Simulation summary

ωB97M-V/C-PCM//B3LYP-D4 predicts that the aqueous cleavage of the Si-H bond of Si(AsH2)(SiH3)(OH)-H (a cluster model of silicon with arsenic) by F⁻ (3 additional explicit water molecules, 1 M etchant, associative pathway, not the lowest path found) (remark: this method missed its lab check) has a Gibbs energy barrier at 25 °C (largest rise from the reactants or any minimum reached first) of 82.3 kJ/mol.
ωB97M-V/C-PCM//B3LYP-D4 predicts that the reaction SiH2(OH)-SiH2F + OH⁻ (Si-Si cleavage, aqueous, Si cluster model) (1 M etchant, 3 more waters treated explicitly, associative channel) (remark: this method missed its lab check) has a Gibbs energy barrier at 25 °C (largest rise from the reactants or any minimum reached first) of 40.3 kJ/mol and a log10 of the Eyring rate per bond in s⁻¹ (25 °C, 1 mol/L of etchant) of 5.7.
LC-ωPBE-D3(BJ)/SMD//B3LYP-D4 predicts that the oxidation of the Si–Ge bond in the SiGe cluster model Si(OH)3-GeH3 by H2O2 in aqueous solution (1 M etchant, 3 extra explicit solvent waters, competing path to the lowest found, oxidation in multiple steps) (remark: this method missed its lab check; ωB97M-V's barriers for Ge and SiGe are far above those from measured etch rates) has a Gibbs energy barrier at 25 °C (largest rise from the reactants or any minimum reached first) of 116.6 kJ/mol.
DLPNO-CCSD(T)/CBS//B3LYP-D4 plus ωB97M-V/SMD solvation gives F⁻ attack on a Ge(SiH3)(OH)2-SiH3 cluster representing SiGe with Ge–Si bond rupture in aqueous medium (1 further explicit water, etchant at 1 mol/L, an alternative to the lowest path found, associative path) (remark: this method missed its lab check; with so few waters the separated reactants lie too high, so the etchant seems too reactive; ωB97M-V's barriers for Ge and SiGe are far above those from measured etch rates) a Gibbs energy barrier at 25 °C (largest rise from the reactants or any minimum reached first) of 101.9 kJ/mol.
r²SCAN-D4/SMD//B3LYP-D4 gives the aqueous cleavage of the Si-C bond of Si(OH)3-CH2CH2SiH3 (a cluster model of SiC or SiCO) by HF2⁻ (3 further explicit waters, etchant at 1 mol/L, direct path with no adduct) (remark: this method missed its lab check) a Gibbs energy barrier at 25 °C (largest rise from the reactants or any minimum reached first) of 143.0 kJ/mol and a log10 of the Eyring rate per bond in s⁻¹ (25 °C, 1 mol/L of etchant) of -12.3.
ωB97M-V/SMD//B3LYP-D4 predicts that the aqueous cleavage of the Si-N bond of Si(NH2)3-N(CH3)SiH3 (a cluster model of SiCN) by OH⁻ (3 further explicit waters, etchant at 1 mol/L, associative path) (remark: this method missed its lab check; ωB97M-V's Si-N barriers are far below those from measured etch rates) has a Gibbs energy barrier at 25 °C (largest rise from the reactants or any minimum reached first) of 64.4 kJ/mol, a log10 of the Eyring rate per bond in s⁻¹ (25 °C, 1 mol/L of etchant) of 1.5 and a log10 of the second-order Eyring rate constant per bond in L mol⁻¹ s⁻¹ (25 °C, dilute limit) of 1.5.
DLPNO-CCSD(T)/CBS//B3LYP-D4 plus ωB97M-V/SMD solvation predicts that the aqueous oxidation of the Si-Si bond of SiH2-SiH2 in the ring SiH2(SiH2)3 (a cluster model of amorphous silicon) by H2O2 (oxidation by a one-step mechanism, 1 mol dm⁻³ etchant, 3 explicit water molecules added) (remark: this method missed its lab check) has a Gibbs energy barrier at 25 °C (largest rise from the reactants or any minimum reached first) of 114.7 kJ/mol and a log10 of the Eyring rate per bond in s⁻¹ (25 °C, 1 mol/L of etchant) of -7.3.
ωB97M-V/SMD//B3LYP-D4 gives the aqueous cleavage of the Ge-Ge bond of GeH2(OH)-GeH3 (a cluster model of germanium) by F⁻ (3 further explicit waters, etchant at 1 mol/L, associative path) (remark: this method missed its lab check; ωB97M-V's barriers for Ge and SiGe are far above those from measured etch rates) a Gibbs energy barrier at 25 °C (largest rise from the reactants or any minimum reached first) of 126.7 kJ/mol, a log10 of the Eyring rate per bond in s⁻¹ (25 °C, 1 mol/L of etchant) of -9.4 and a log10 of the second-order Eyring rate constant per bond in L mol⁻¹ s⁻¹ (25 °C, dilute limit) of -9.4.
ωB97M-V/SMD//B3LYP-D4 gives aqueous-phase silicon–oxygen bond cleavage by HF with participation of H3O⁺ in hydrogen silsesquioxane modeled as the SiH(OH)2–OSiH3 cluster (associative route in 1 M pre-associated etchant with 3 extra explicit solvent waters, an alternative to the lowest-lying route located) (remark: this method missed its lab check) a Gibbs energy barrier at 25 °C (largest rise from the reactants or any minimum reached first) of 63.2 kJ/mol.
DLPNO-CCSD(T)/CBS//B3LYP-D4 plus ωB97M-V/SMD solvation gives OH⁻ attack on a SiH2F-GeH3 cluster representing SiGe with Si–Ge bond rupture in aqueous medium (1 M etchant, 3 more waters treated explicitly, associative channel) (remark: this method missed its lab check; rough, as its top isn't a saddle; ωB97M-V's barriers for Ge and SiGe are far above those from measured etch rates) a Gibbs energy barrier at 25 °C (largest rise from the reactants or any minimum reached first) of 35.8 kJ/mol and a log10 of the Eyring rate per bond in s⁻¹ (25 °C, 1 mol/L of etchant) of 6.5.
PBE0-D3(BJ)/SMD//B3LYP-D4 predicts that Ge-Ge scission by OH⁻(aq) (Ge model cluster: GeH2(GeH3)-GeH3) (3 additional explicit water molecules, 1 M etchant, direct pathway without adduct formation) (remark: this method missed its lab check; ωB97M-V's barriers for Ge and SiGe are far above those from measured etch rates) has a Gibbs energy barrier at 25 °C (largest rise from the reactants or any minimum reached first) of 107.4 kJ/mol and a log10 of the Eyring rate per bond in s⁻¹ (25 °C, 1 mol/L of etchant) of -6.0.
r²SCAN-D4/SMD//B3LYP-D4 predicts that the aqueous cleavage of the Ge-H bond of Ge(GeH3)(OH)2-H (a cluster model of germanium) by F⁻ (3 further explicit waters, etchant at 1 mol/L, associative path) (remark: this method missed its lab check; ωB97M-V's barriers for Ge and SiGe are far above those from measured etch rates) has a Gibbs energy barrier at 25 °C (largest rise from the reactants or any minimum reached first) of 122.4 kJ/mol and a log10 of the Eyring rate per bond in s⁻¹ (25 °C, 1 mol/L of etchant) of -8.7.